Within rev-vdW-DF2//r²SCAN+rVV10, the reaction Sc(OiPr)* + F* + iPrOH(g) → Sc(OiPr)2* + HF(g) at a top Sc atom (originally bonded to 5 F) on ScF3(100) at its fivefold site (surface area of 1.62 nm² per cell) (remark: not checked against measurements; a state may be metastable; includes a rearrangement of the surface) is found to have an energy of reaction for ligand uptake of 0.53 eV.
Within harmonic transition-state theory on optB88-vdW//rev-vdW-DF2, the surface reaction Rh(CH2CHCH2)(CO)2_ads → Rh(CH2CHCH)(CO)2_ads + H_ads on Rh(111) with 7.9 × 10¹⁴ cm⁻² of preadsorbed CO (in-plane cell area 1.01 nm²) (remark: the same calculation in rev-vdW-DF2 missed its lab check on clean surfaces' barriers; the barrier may be too high, as the path starts above the reactants' lowest state; the layer rearranges into a higher form than its reference, and a lower one may exist; may be too fast, as any rise to the separated fragments isn't counted) is found to have a log₁₀ of the forward rate constant kf (s⁻¹) at 200 °C of 2.5, a log₁₀ of the forward rate constant kf (s⁻¹) at 300 °C of 4.4, a log₁₀ of the forward rate constant kf (s⁻¹) at 400 °C of 5.8 and a log₁₀ of the reaction probability per gas-surface collision at 300 °C, without blocking by the layer of 0.0.
Within LAK ΔSCF on r²SCAN geometries, the O atom (of those within 4 Å) whose 1s level changes most at an O vacancy (charge 0) in amorphous In-Zn oxide (In:Zn = 1:3) (remark: not checked against measurements; a learned potential made the glass; most sites may ionize in a larger cell; some sites aren't minima in HSE06; some sites include a lasting rearrangement of the glass) is found to have a chemical shift of the O 1s binding energy with respect to its average in the defect-free film, averaged over the 11 O atoms bound to 1 In and 3 Zn of 0.06 eV and an average O 1s binding energy shift of the 7 O atoms coordinated by 4 Zn, with respect to the O average in the defect-free film of 0.04 eV.
Pd_{i} diffusion in C-type O3Y2 (path: the lowest for long-range travel, charge +2) was studied in HSE06 hybrid DFT (remark: a change of spin could lower the barrier; the supercell may bias an open shell's anisotropy; not checked against measurements), where its strain derivative of the migration barrier for biaxial strain in the (001) plane (tensile positive), minimum over orientations equals -78 meV/%, its strain derivative of the migration barrier for biaxial strain in the (001) plane (tensile positive), maximum over orientations equals 8 meV/%, its (∂Em/∂ε)_min over orientations, uniaxial stress along [110], tension positive equals -82 meV/% and its (∂Em/∂ε)_max over orientations, uniaxial stress along [110], tension positive equals 56 meV/%.
Within r2SCAN meta-GGA, interstitial B at the Σ11 (113)[1-10] STGB in CaF2-type NiSi2 (solute at its minimum-energy site, area per solute 0.72 nm²) is found to have a Bader charge of solute B of -0.84 e and a Voronoi volume VV of solute B of 11.9 Å^3.
Within ωB97X-D3(BJ), gaseous W(CO)4(PMe3)⁻ (doublet, anion of: tetracarbonyl(trimethylphosphine)tungsten) is found to have a stockholder (Hirshfeld) charge on W of -0.10 e, a minimum Hirshfeld charge on a single CO ligand of -0.28 e, a highest net charge on an individual carbonyl ligand from Hirshfeld population analysis of -0.21 e, a net Hirshfeld charge on the coordinated trimethylphosphine of 0.10 e, a Hirshfeld Nα − Nβ for the W atom of 0.38 and a lowest Hirshfeld spin population among the carbonyl ligands of -0.08.
interstitial H near the interface of pseudomorphic Al0.5Ga0.5N on GaN(0001) (0.1 Å into the Al0.5Ga0.5N from interface 2, the N face, (000-1), of GaN against Al0.5Ga0.5N, bonded to 1 Ga + 1 N at charge +1, bonded to 2 Al + 1 Ga at charge -1) was studied in HSE06 hybrid DFT (remark: one site in one model; this method missed its lab check), where its effective electron correlation energy, U_eff, of the defect in charge state 0 equals -1.84 eV.
A surface Ti atom (bonded to 5 N, and to Si of the adsorbate; 0.1 Å below the adsorbate-free surface's top heavy atom) beside intact adsorbed SiCl2 on clean TiN(100) surface (0.86 nm⁻² coverage) was studied in RPBE ΔSCF on r²SCAN+rVV10 geometries (remark: its lab check passed, but had no case like this; its calibration, in a metal, may not carry over), where its Ti 2p3/2 core-level binding energy relative to EF (calibrated against one experimental peak) equals 454.61 eV.
interstitial H near the Si2N2O/Si(001) interface (bonded to 2 Si (charge +1) or 1 Si (charge -1), 8.4 Å into Si from interface 1) was studied in HISS (remark: one site in one model; the same calculation in HSE06 missed its lab check), where its thermodynamic transition level ε(+1/-1) relative to the Si valence band maximum equals 1.11 eV.
Within harmonic transition-state theory on r²SCAN+rVV10//rev-vdW-DF2, the reaction Ti(CH3CH(CH3)O)4* → Ti(CH3CH(CH3)O)3* + CH3CH(CH3)O* on Si-terminated C54-TiSi2(111) precovered with 2.8 CH3CH(CH3)O per nm² (1.82 nm² cell) (remark: the same calculation in rev-vdW-DF2 missed its lab check on clean surfaces' barriers; the surface itself rearranges; the search may have missed a lower arrangement of the layer; may be too fast, as any rise to the separated fragments isn't counted) is found to have a log₁₀ of the forward rate constant kf (s⁻¹) at 200 °C of -4.1, a log₁₀ of the forward rate constant kf (s⁻¹) at 300 °C of -1.8, a log₁₀ of the forward rate constant kf (s⁻¹) at 400 °C of -0.1 and a log₁₀ of the reaction probability per gas-surface collision at 300 °C, without blocking by the layer of -12.5.
Within ωB97M-V//ωB97X-D3(BJ), the gas-phase dissociative ionization e⁻ + MgH(NEt2) → Mg(NEt2) + H⁺ + 2 e⁻ (remark: not checked against measurements) is found to have a thermochemical threshold at 0 K of 16.60 eV.
Within rev-vdW-DF2, the dissociation of adsorbed Mo((CH3)3CN)2Cl2 into Mo((CH3)3CN)Cl2* plus (CH3)3CN* on molybdenum ((110) facet) preloaded with 11.4 Si per square nanometre (in-plane cell area 1.75 nm²) (remark: this method missed its lab check on clean surfaces' barriers; the surface itself rearranges; an adsorbed state may be short-lived; the barrier may be too high, as the path starts above the reactants' lowest state) is found to have an activation barrier relative to the adsorbed reactant of 0.88 eV.
Within transition-state theory on HSE06-D3(BJ)//r²SCAN+rVV10, the etch step NF3(g) → F (on 1 Al) + NF2 (on 1 O), with the surface's O-Al and O-Al formed (NF3 breaking its N-F bond) on unmodified α-Al2O3(0001) surface (surface area of 1.37 nm² per cell) (remark: not checked against measurements; a lower path may exist; this method's largest rise lies between other states) is found to have a log10 r (r in s⁻¹ per free site) from the gas phase at 1 Torr, 25 °C of 3.9, a log10 r (r in s⁻¹ per free site) from the gas phase at 1 Torr, 250 °C of 3.2, a log10 r (r in s⁻¹ per free site) from the gas phase at 1 Torr, 600 °C of 3.0, a log10 of the rate constant (s⁻¹) from the adsorbed state at 25 °C of 6.8, a log10 of the rate constant (s⁻¹) from the adsorbed state at 250 °C of 9.6 and a log10 of the rate constant (s⁻¹) from the adsorbed state at 600 °C of 11.1.
Interstitial hydrogen at the 90° Shockley partial with an arsenic core in AlAs in F-43m (Burgers vector 1/6⟨112⟩, line along ⟨110⟩, glide plane (111), core structure: glide set, with the double-period reconstruction, one defect per 16.1 Å of line) was studied in r2SCAN meta-GGA, where its dNN(H) at the dislocation core, q = -1 equals 1.53 Å, its Löwdin atomic charge of H at the dislocation core (defect charge state -1) equals -0.01 e, its distance of the lowest-energy site from the dislocation core centre, charge state -1 equals 1.8 Å and its excess Voronoi volume of its most stable site in the clean dislocation core, for charge state -1 equals 2.2 %.
Pt on Ga's site in zinc-blende GaP in F-43m was studied in HSE06 hybrid DFT, where its zero-phonon transition energy for electron capture by the q = 0 defect equals 1.43 eV, its lattice relaxation energy for electron capture by the 0 charge state equals 0.15 eV, its ⟨ħω⟩ (e⁻ capture, initial q = 0) equals 36 meV, its lower bound on the Huang–Rhys factor S for electron capture in charge state 0 equals 4.2, its classical energy barrier to non-radiative electron capture by the defect in charge state 0 equals 2.77 eV and its luminescence band maximum for radiative capture of an electron by the defect with charge 0 equals 1.29 eV.
Zr(NEtMe)4 adsorbed on bare InP(110) (associative (non-dissociative) adsorption at 0.51 nm⁻²) was studied in r²SCAN+rVV10, where its shortest bond from adsorbate Zr to surface P equals 2.85 Å, its shortest bond from adsorbate N to surface In equals 2.31 Å, its largest change in Zr–N bond distance upon adsorption equals 0.173 Å, its largest change in C–N bond distance upon adsorption equals 0.033 Å and its largest change in C–H bond distance upon adsorption equals -0.013 Å.
The reaction Si-H* + W(NtBu)2(NMe2)2 → Si-NMe2* + WH(NtBu)2(NMe2) (ligand's swap with surface hydrogen) on H/Si(100)-(2×1) with one H at each end of every dimer (in-plane supercell area of 1.18 nm²) was studied in r²SCAN+rVV10, where its ZPE contribution to Ea (from the adsorbed state) equals 0.00 eV, its zero-point vibrational energy (ZPVE) correction to the transition state energy with respect to the isolated reactants equals 0.00 eV, its ZPE correction to E_ads (before reaction) equals 0.00 eV and its zero-point energy correction to the reaction energy (separated reactants to separated products) equals -0.01 eV.
The band of the symmetric Ru-Al stretch of Al bonded to eight Al and Ru (mixed with the motion of the slab's own bonds; one mode per cell) at the reacting site after the step RuCp2 → Ru(C5H5)* + C5H5* on bare Al(111) (1.1 nm² cell) was studied in DFT (PBEsol) (remark: the product may have lower forms), where its average bond length for the stretching mode equals 2.379 Å.
A surface Ta atom (bonded to 5 N, and to F of the adsorbate; 0.7 Å below the adsorbate-free surface's top heavy atom) beside intact adsorbed CHF3 on clean cubic TaN(100) in a distorted geometry (0.65 nm⁻² coverage) was studied in r²SCAN ΔSCF on r²SCAN+rVV10 geometries (remark: its lab check passed, but had no case like this; the thin slab distorts; the surface is metastable, as it has a lower form; the slab is probably too thin, so it may be 0.4 eV off; its calibration, in a metal, may not carry over), where its Ta 4f7/2 core-level binding energy relative to EF (calibrated against one experimental peak) equals 23.92 eV.
Within HSE06 hybrid DFT, a silver interstitial defect in cubic La2O3 (using elemental reference phases for the atomic chemical potentials) (remark: a lower state may be missing; not checked against measurements) is found to have a formation energy with the Fermi level at midgap of 2.41 eV, a most stable charge state with the Fermi level at midgap of 1 e, an E_f(q = +3, EF = E_VBM) of -1.41 eV, an E_f(q = +2, EF = E_VBM) of -0.77 eV, an E_f(q = +1, EF = E_VBM) of -0.06 eV and an E_f(q = -1, EF = E_VBM) of 8.04 eV.
Within r2SCAN meta-GGA, wurtzite GaN co-doped with Zn (8.33% of cation sites) and Zr (8.33% of cation sites) (ε = -2% (biaxial), (0001) film, Ga40Zn4Zr4N48 SQS supercell, collective wurtzite-to-wurtzite inversion via the layered-hexagonal geometry) (remark: not checked against measurements) is found to have a polarisation switching barrier of 536.5 meV per formula unit, a total energy change on polarization reversal with the dopant configuration frozen of 2.4 meV per formula unit and a half of the polarisation reversal 2P_s along the c-axis of 135.4 μC/cm2.
A complex of an aluminum atom occupying a boron lattice site and a boron-on-nitrogen antisite defect in h-BN in P63/mmc (at the measured lattice, charge +1, spin 1/2, about Cs symmetry, nucleus: N with 3 B at 1.51 Å and 1 Al at 1.99 Å, 3.87 Å from the atom with the most spin) was studied in HSE06 hybrid DFT, where its net p-electron spin within the atom's projector augmented-wave sphere equals 0.007 electrons.
the gas-phase silylation Sb(N(CH3)2)3 + SiH4 → Sb(N(CH3)2)2(SiH3) + HN(CH3)2 was studied in r²SCAN-D4//ωB97X-D3(BJ) (remark: not checked against measurements), where its ΔH_rxn at 298 K equals 3.8 kJ/mol.
A complex of a lanthanum atom occupying a hafnium lattice site and a niobium atom occupying a hafnium lattice site in monoclinic HfO2 in P21/c (charge +1, spin 1/2, about C1 symmetry, nucleus: Nb with 7 O at 1.87 to 2.27 Å, part of the defect, 4.62 Å from the atom with the most spin) was studied in HSE06 hybrid DFT (remark: transition-metal guests' couplings missed their lab check), where its isotropic HFCC of niobium-93 equals -0.38 MHz and its axial part (A∥ − A_iso)/2 of the niobium-93 hyperfine tensor equals 0.21 MHz.